Calculated properties

L12 TiZn3 | r2SCAN | shear modulus: 45 GPa | Young's modulus: 119 GPa
YMgPd (P-62m) | r2SCAN | shear modulus: 18 GPa | Young's modulus: 51 GPa